DFT (r2SCAN) run on fluorite TiO2 (Fm-3m) finished: direction-averaged hole mass mh (harmonic mean) = 0.572 mₑ; vs expt.: TiO2 (anatase, I41/amd): hole mass = 0.8 m_e (298 K)
DFT (PBEsol) run on Cs2F6Pd (Fm-3m), uniaxially strained by +1% along [111] (remark: doubtful) finished: direction-averaged hole mass mh (harmonic mean) = 5.920 mₑ
DFT (r2SCAN) run on Cd4Mg2Se3Te3 (P3m1) (remark: doubtful: the differences between the cells may be largely numerical noise or rounding) finished: direction-averaged hole mass mh (harmonic mean) = 0.343 mₑ
DFT (r2SCAN) run on La2O7ScTa (Cmmm), using the La2LuTaO7 cell parameters (remark: doubtful) finished: direction-averaged hole mass mh (harmonic mean) = 1.409 mₑ
PBEsol+D3 run on AlB3N3P (Pmm2), at 1.5 GPa (remark: doubtful) finished: direction-averaged hole mass mh (harmonic mean) = 0.454 mₑ
optB86b-vdW run on Al2LaO6Y (I-42m), (001) plane strained biaxially by -1% finished: direction-averaged hole mass mh (harmonic mean) = 1.032 mₑ
DFT (PBE) run on pyrargyrite (Ag3S3Sb), P = 0.5 GPa finished: direction-averaged hole mass mh (harmonic mean) = 0.527 mₑ
DFT (PBE) run on O8SiSn3 (Cmmm), under uniaxial strain of +3% in the [001] direction, other dimensions fixed finished: direction-averaged hole mass mh (harmonic mean) = 1.639 mₑ, strain-induced change in total energy = 12.28 meV per atom, axial stress under uniaxial loading (tensile positive) = 11.56 GPa
mBJ run on GaO6Sr2Ta (I4/m) (remark: doubtful) finished: direction-averaged hole mass mh (harmonic mean) = 1.721 mₑ
DFT (PBEsol) run on Al2GdO6Yb (P-3m1) (remark: 4f moments left out) finished: direction-averaged hole mass mh (harmonic mean) = 1.181 mₑ, largest local spin magnetic moment μ_spin = 6.767 Bohr magnetons
DFT (PBEsol) run on Ge2HfO8Si (Pmmm), uniaxially strained by +1.5% along [001] finished: direction-averaged hole mass mh (harmonic mean) = 1.821 mₑ, strain-induced change in total energy = 2.949 meV per atom, axial stress under uniaxial loading (tensile positive) = 6.722 GPa
r²SCAN+rVV10 run on PtP2SnSe6 (C2), +1% uniaxial strain along [001] finished: direction-averaged hole mass mh (harmonic mean) = 2.079 mₑ